Simulation summary

compound	system	method	remark	result
gas-phase Nb(CH₃)₃Cl₂···Zn(C₂H₅)₂ adduct formed prior to ligand exchange to Nb(C₂H₅)(CH₃)₃Cl and Zn(C₂H₅)Cl	singlet	ωB97X-D3(BJ)	-	Nb-Cl distance (bond that the reaction breaks) 2.34 Å; Nb-Cl Mayer bond order (bond that the reaction breaks) 1.06; Zn-C distance (bond that the reaction breaks) 1.96 Å; Zn-C Mayer bond order (bond that the reaction breaks) 0.96; Nb-C distance (bond that the reaction forms) 4.01 Å; Nb-C Mayer bond order (bond that the reaction forms) 0.00
a shorted capacitor of polar (Pca21) ZrO2 (001) between Mo(110) electrodes	8 cation planes thick, bcc Mo strained to fit the film, abrupt single-domain model, polarization counted from cubic fluorite, with 1 O added for each outermost cation at its top interface, polarized away from the top interface, at the interface that the polarization points toward	r²SCAN+rVV10	not checked against measurements; the film reconstructed here	areal density of contacts from the film's O to the electrode's Mo 12.5 per nm²; shortest length of contacts from the film's O to the electrode's Mo 2.09 Å; mean length of contacts from the film's O to the electrode's Mo 2.18 Å; areal density of contacts from the film's Zr to the electrode's Mo 27.5 per nm²; shortest length of contacts from the film's Zr to the electrode's Mo 2.80 Å; mean length of contacts from the film's Zr to the electrode's Mo 3.22 Å